First-principles data

r²SCAN+rVV10 gives the reaction O-H* + HfCpCl3 → O-HfCl3* + CpH (HfCpCl3 = trichloro(cyclopentadienyl)hafnium) on β-phase Si3N4(0001) covered by 6.0 OH and 6.0 NH per nm² (1.50 nm² surface unit cell) (remark: the slab has a lower form) a Bader charge of the reacting O atom at the transition state of -1.48 e, a Bader charge of the reacting H atom at the transition state of 0.36 e and a Bader charge of the reacting Hf atom at the transition state of 2.45 e.

ωB97M-V//ωB97X-D3(BJ) gives the gas-phase DEA reaction SbO(OH) + e⁻ → Sb(OH)⁻ + O (remark: not checked against measurements) a thermochemical onset at 0 K of 3.62 eV.

DFT (r2SCAN) gives interstitial B diffusion in alpha-titanium (path: the lowest for long-range travel within one plane) a migration energy of 1.24 eV.

HSE06 on r²SCAN geometries gives an O atom (bonded to 4 In; 2.84 Å from the defect) at interstitial H (charge -1; as a hydroxyl; nearest metals In at 2.6 Å, In at 2.7 Å, In at 2.8 Å, In at 2.8 Å and In at 3.1 Å) in amorphous In2O3 (a-In2O3) (remark: such values missed their lab check; a learned potential made the glass; it may ionize in a larger cell; metals trap two of the electrons, and in HSE06 such forms are almost never as stable as charge +1; includes a lasting rearrangement of the glass; the sign means little, as η is near 1) a C_Q (e²qQ/h) of ¹⁷O of -2.18 MHz.

DFT (LDA) gives antipolar Pbca-Hf0.5Zr0.5O2 with 3.12% O-site vacancies that are not charge-compensated (σ = 0, single SQS configuration, Hf16Zr16O62) (remark: not checked against measurements) an E − E_Pca2_1 of -18.2 meV per formula unit.

rev-vdW-DF2//r²SCAN+rVV10 gives the reaction [C2H3O2]* + Zr(NMe2)4 → NMe2* + [C2H3O2]Zr(NMe2)3* (Zr(NMe2)4 = tetrakis(dimethylamido)zirconium) at a full inhibitor layer of acetic acid (bound by AcOH → C2H3O2* + ½ H2; 7.4 per nm²) on bare W(110) (1.48 nm² cell) (remark: not checked against measurements; from a constrained structure, not a true saddle) an energy of the transition state with respect to the separated reactants of 7.02 eV and an activation barrier from the adsorbed state of 7.54 eV.

ωB97M-V/SMD//B3LYP-D4 gives Si-Si bond oxidation by Cl2 in water (silicon cluster model Si(OH)3-SiH3) (one-step oxidation, [etchant] = 1 M, 3 extra explicit H2O) (remark: this method missed its lab check) a gas-phase electronic contribution to ΔG‡ at 25 °C of 13.5 kJ/mol, a ΔΔG‡_solv (continuum model, 25 °C) of 6.6 kJ/mol, a contribution of the zero-point energy change to the free energy of activation at 25 °C of 8.5 kJ/mol, a thermal enthalpy contribution to the Gibbs free energy of activation at 25 °C of -2.2 kJ/mol and a −TΔS contribution to ΔG‡ at 25 °C of 58.1 kJ/mol.

LC-ωPBE-D3(BJ)/SMD//B3LYP-D4 predicts that the aqueous cleavage of the Ge-Si bond of GeH-Si at a corner of a ten-atom cage cut from silicon and capped with H, as on a (111) face, with Si elsewhere (a cluster model of SiGe) by water (in neat water with 3 additional explicit waters, direct route without adduct formation) (remark: this method missed its lab check; the change with temperature is unreliable; ωB97M-V's barriers for Ge and SiGe are far above those from measured etch rates) has a log₁₀(k_TST/s⁻¹) per bond (pure H₂O, 80 °C) of -19.8 and a log₁₀(k_TST/s⁻¹) per bond (pure H₂O, 160 °C) of -15.2.

ωB97M-V//ωB97X-D3(BJ) predicts that the gas-phase dissociation InMe2(SH)⁺ → InMe2 + SH⁺ (remark: not checked against measurements) has an energy of dissociation at 0 K of 5.21 eV.

LAK with a full core hole on r²SCAN geometries predicts that an O atom (neighbours Ga at 1.80 Å (which has 4 O), Zn at 1.97 Å (4 O), In at 2.13 Å (6 O)) in amorphous oxide with a metal composition of In:Ga:Zn = 4:1:1 (defect-free, melt-quenched sample 1, broadened by 1 eV, energy scale aligned to the experimental peak of ZnO) (remark: such values missed their lab check; a learned potential made the glass) has a X-ray absorption onset E_onset at the O K edge (0.25 Mb criterion) of 532.24 eV, a centroid energy of the O K-edge absorption spectrum between 528 and 548 eV of 538.22 eV, an O K-edge XANES peak energy (peak 1 of 2) of 535.9 eV and an O K-edge absorption peak energy (2nd of 2 peaks) of 538.4 eV.

RPBE predicts that sigma-5 (310)[001] symmetric tilt grain boundary in fcc Rh with B impurity (solute coverage of one atom per 0.91 nm²) (remark: only its sign in r2SCAN was checked against measurements) has a Rice-Wang embrittlement energy per solute atom, signed negative for embrittlers and positive for cohesion enhancers, solute not redistributed after cleavage of 0.08 eV.

rev-vdW-DF2 gives NH2(ads) on Si-terminated t-MoSi2(112) (N precoverage = 9.7 nm⁻²) (1.24 nm² surface supercell) (remark: this method missed its lab check on clean surfaces; the surface itself rearranges; the layer has a lower arrangement that the search missed; may include a further rebuilding of the surface) an E_f (vs. NH3(g), H2(g)) of -1.49 eV and a shift in adsorption energy vs. the clean surface (positive if weaker) of -0.49 eV.

DFT-PBEsol gives the band of the Si-O stretch of O bonded to Hf and Si (mixed with the Hf-O stretch of O bonded to Hf and Si; one mode per cell) at the reacting site before the step O-HfCl3* + N2H4 → O-HfCl2(NHNH2)* + HCl (earlier: HfCl4 binds at O-H and loses Cl as HCl) on (101) surface of α-cristobalite SiO2 with 4.9 Q³ silanols/nm² (1.6 nm² supercell) a ⟨d⟩ of the stretching bonds of 1.629 Å.

CCSD(T)//ωB97X-D3(BJ) predicts that the formation of the BFI⁺/F⁻ ion pair in electron collisions with free BF2I molecules (remark: not checked against measurements) has a thermochemical onset at 0 K of 11.14 eV.

RPBE predicts that the In_Ni defect in B2 nickel monoaluminide (remark: not checked against measurements) has an isotropic elastic dipole (positive for lattice expansion) of 13.7 eV.

DFT-PBEsol gives Ag_Al at the Σ5 (210)[001] STGB in L1₂ Al3Sc (solute coverage of one atom per 1.12 nm²) (remark: not checked against measurements) a ΔW_sep per solute atom (Rice-Wang), solute at the most stable site of either fracture surface, negative for embrittlement of 0.45 eV.

rev-vdW-DF2 predicts that the reaction Ru(PF3)3* → Ru(PF3)2* + PF3* on Ru/Si-terminated CsCl-type RuSi(110) has a d_TS(Ru-P), breaking bond of 2.49 Å, a ν‡ (magnitude of the imaginary frequency, fixed slab) of 58 1/cm, a net charge on the adsorbate at the saddle point (Bader partitioning) of -0.56 e and a ZPE correction to the forward barrier of -0.02 eV.

RPBE on r²SCAN+rVV10 geometries predicts that a capacitor at V = 0 (film: wurtzite Ga0.67Sc0.33N (0001), both electrodes: NbN (111) with Nb termination) (thickness = 8 cation planes, lower-concentration cation in ordered zigzag chains, misfit strain applied to the rock-salt NbN electrodes, abrupt interfaces and a single domain assumed) (remark: not checked against measurements; the electrode is strained by up to 6.2%) has an electric field in the film perpendicular to the interfaces (positive in the polarisation direction) of -0.9 MV/cm.

DFT (r2SCAN) predicts that iridium (Fm-3m, cubic) (relaxed [111] tensile loading at a fixed hydrostatic pressure of 4 GPa, with the pressurized crystal as the stress and strain reference) (remark: past the first instability in r2SCAN) has a lateral strain ε_lat normal to the plane containing the load axis and [1-10] at 10% longitudinal tensile strain of -1.5 %, a lateral strain ε_lat normal to the plane containing the load axis and [1-10] at 12.5% longitudinal tensile strain of -1.9 %, a lateral strain ε_lat normal to the plane containing the load axis and [1-10] at 15% longitudinal tensile strain of -2.2 %, a lateral strain ε_lat normal to the plane containing the load axis and [1-10] at 17.5% longitudinal tensile strain of -2.6 %, a lateral strain ε_lat normal to the plane containing the load axis and [1-10] at 20% longitudinal tensile strain of -2.9 % and a lateral strain ε_lat normal to the plane containing the load axis and [1-10] at 22.5% longitudinal tensile strain of -3.1 %.

LAK on r²SCAN geometries gives a Ga atom (bonded to 5 O; to 6 O without the defect; 3.65 Å from the defect) at interstitial H (charge -1; as a hydroxyl; nearest metals In at 2.6 Å, In at 2.7 Å, Ga at 2.9 Å, Ga at 3.0 Å and Ga at 3.2 Å) in amorphous ternary oxide containing indium and gallium in a mole ratio of 1 to 2 (remark: such values missed their lab check; a learned potential made the glass; metals trap two of the electrons, and in HSE06 such forms are almost never as stable as charge +1; includes a lasting rearrangement of the glass) a ⁷¹Ga C_Q of -16.4 MHz.

ωB97M-V//ωB97X-D3(BJ) predicts that the gas-phase dissociative electron attachment e⁻ + IrCp(PF3) → IrCp + PF3⁻ (remark: not checked against measurements; a ground state's spin is unsure) has a thermochemical onset at 0 K of 3.12 eV.

HSE06 + transition-state theory with a kT/h prefactor gives a regular Al-O bond near the interface of Al2O3 on cation-terminated In0.5Ga0.5As(001) (1.3 Å into the amorphous Al2O3 from interface 1, the upper cation-terminated (001) face of In0.5Ga0.5As against Al2O3, total charge 0, reaction: among the atoms of Al-O + H2, a step that breaks Ga-O, O-Al, O-Al and H-H and forms Ga-H, In-O and O-H) (remark: one path at one site in one model; a more direct path may be much lower; not checked against measurements) a log10(k_rev/s⁻¹) with zero-point energy correction at 125 °C of 1.8 and a log10(k_rev/s⁻¹) with zero-point energy correction at 400 °C of 6.6.

HSE06 ΔSCF on r²SCAN+rVV10 geometries predicts that a surface Al atom (bonded to 3 O and F, and to Cl of the adsorbate; 1.4 Å below the adsorbate-free surface's top heavy atom) beside intact adsorbed BCl3 on amorphous Al2O3 surface at a coverage of 7.2 F atoms per nm² (coverage = 0.90/nm2) (remark: its lab check passed, but had no case like this; one small patch, and a learned potential made the glass; the surface is metastable, as it has a lower form; partly dissociated, with a bond stretched by over 18%; its calibration, in a metal, may not carry over; at best metastable, as a reacted form is lower; a bond of the surface opens) has an Al 2p3/2 BE (vs. E_vac of the adsorbate-free surface, one-point calibration to experiment) of 81.63 eV.

ωB97M-V//ωB97X-D3(BJ) gives the gas-phase dissociative electron attachment e⁻ + nOctSH → CH3CH2CH2CH2CH2CH2CH2CH2 + SH⁻ (parent molecule: 1-octanethiol) (remark: not checked against measurements) a thermochemical onset at 0 K of 0.91 eV.